crystal & space group & system & theory & remark & calculated energy band gap [eV] & lab value \\
\hline
HfSiO4 & Cmmm & - & WC & - & 1.84 & HfSiO4 (amorphous): band gap 6.0 eV \\
tetragonal HfO₂ & - & biaxially strained by -1.6% in the (001) plane & r²SCAN & - & 4.85 & unstrained HfO2 (amorphous): band gap 5.7 eV (electron energy loss spectroscopy) \\
TiPBr & P6̄m2, hexagonal & - & PBE0 & doubtful: the step to a band edge, which was taken from another method's bands, may not hold here & 1.46 & - \\
ordered Sn₀.₂₅Ge₀.₆₂₅Si₀.₁₂₅ & P3m1, trigonal & - & PBE & - & 0.00 & - \\